SOGGA11 predicts that the neutral Ti vacancy (VTi) (5-fold site) in Ca4Ti4O11 in Pm, monoclinic (supercell size: 38 atoms) has a net μ_spin per cell of 0.000 μ_B and a largest atomic spin magnetic moment of 0.000 μ_B.